With SCAN+rVV10, we obtain for ordered Ga0.5Al0.5S (P-6m2, hexagonal) a formation energy per atom of -0.92 eV per atom.
Calculations on MgSn2Br6 (C2/m, monoclinic) with M06-SX yield a conduction-band effective mass of 0.45 mₑ.